## Sc3C2Cl (P-3m1, no. 164), temperature: 600, doping: 21
r²SCAN's bands with HSE06's correction to the gap (with spin-orbit coupling) results
calculated E_g with SOC (negative values indicate band overlap): 1.22 eV

## copper chloride CuCl (P3121, no. 152), temperature: 600, doping: 21
r²SCAN's bands with HSE06's correction to the gap (with spin-orbit coupling) results
calculated E_g with SOC (negative values indicate band overlap): 3.58 eV

## NdCuOTe (P4/nmm), temperature: 600, doping: 20
r²SCAN's bands with HSE06's correction to the gap (with spin-orbit coupling) results
remark: 4f levels left out
calculated E_g with SOC (negative values indicate band overlap): 2.03 eV